Sc3ZrN4 (Pm-3m) by r2SCAN → average volume per atom 11.5 Å^3/atom
Sc5O6 (C2/m), (131) surface by r2SCAN → E_vac − E_F 2.23 eV
Ti3Si (P4_2/n) by r2SCAN → intermediate-to-maximum principal plasma frequency ratio 0.60, solar absorption efficiency of a flat surface 45 %, light transmittance τ_v of a layer of thickness 10 nm under daylight illumination 24.2 %, localised surface plasmon Q factor (−ε_1/ε_2) for 555 nm light 0.00, reflectance (555 nm) 52 %, difference in %R between polarizations (λ = 555 nm) 1 points
Y4Pd3Ga16 (P4/mmm) by r2SCAN → ⟨ε_2^inter⟩ (λ = 800–2500 nm) 42.0, average C_abs/V of a small sphere in water (λ = 700–1350 nm) 3.22 μm² per μm³, average C_abs/V of a small sphere in water (λ = 400–700 nm) 10.7 μm² per μm³
NaEuIrH6 (F-43m) by r2SCAN → average volume per atom 11.1 Å^3/atom
Zr5N2 (C2/c), (310) surface by r2SCAN → E_vac − E_F 3.46 eV
InAsSe (Pnma), element: In by PBEsol, harmonic (remark: relaxed again to a volume 8% smaller than its try's) → minimum PBEsol ω_opt at Γ (< 0 if imaginary) 11 1/cm, highest Γ-point phonon frequency without LO-TO splitting (PBEsol) 254 1/cm, min ω_ph(q) over cell-doubling q (PBEsol, < 0 if imaginary) 8 1/cm, largest imaginary phonon frequency from PBEsol (shown as negative, 0 if none) 0 1/cm, ω_max (PBEsol phonons) 254 1/cm, PBEsol first phonon gap edge ratio (upper/lower, 1 if gapless) 1.23
Hf3ZrN (Cm) by r2SCAN+rVV10 → average volume per atom 18.6 Å^3/atom
CdSnTeO6 (P312) by HSE06 → calculated lowest direct bandgap 3.76 eV, ρ 6.47 g/cm3, E_hull (compound itself excluded from the hull) 22 meV atom⁻¹
Sc2CuGa3 (Pmm2), (101) surface by r2SCAN → surface energy 1.37 J m⁻²
Ca3Zn (Cmcm) by r2SCAN → ρ 2.25 g/cm3, E_hull (compound itself excluded from the hull) 1 meV atom⁻¹, atomisation energy per atom 2.06 eV per atom, DOS at the Fermi level 0.92 per eV per atom; vs experiment: density = 2.2 g/cm³ (Re3B type, X-ray density, X-ray diffraction)
hexagonal YGaO3 (P6_3cm) by r2SCAN → ρ 5.58 g/cm3, E_hull (compound itself excluded from the hull) 38 meV atom⁻¹, atomisation energy per atom 6.09 eV per atom